transition-state theory on optB88-vdW//r2SCAN+rVV10 (no better than guessing on published processes) gives the initial uptake of trimethylaluminium after the inhibitor (dimethylamino)trimethylsilane (100 Pa; a full layer wherever it stays) on clean copper (111) versus OH-terminated amorphous SiO2 (4.1 OH/nm²) (P_prec = 10 Pa) (remark: r2SCAN+rVV10 missed its lab check on sticking probabilities; first steps on ideal surfaces, not a film's selectivity; one patch of a glass that a learned potential made; the limits are for a further step that takes 1 s or no time; the slab has a lower form; this approach missed its lab check on selectivity; uptake on Cu(111) may be too high; uptake on SiO2 is rough) a lower bound on the base-10 logarithm of the uptake rate on Cu(111) relative to SiO2 at 150 °C of 5.3, a lower bound on the base-10 logarithm of the uptake rate on Cu(111) relative to SiO2 at 250 °C of 4.9, a log10(uptake rate on Cu(111) / uptake rate on SiO2) at 150 °C, upper limit of 14.0 and a log10(uptake rate on Cu(111) / uptake rate on SiO2) at 250 °C, upper limit of 12.7.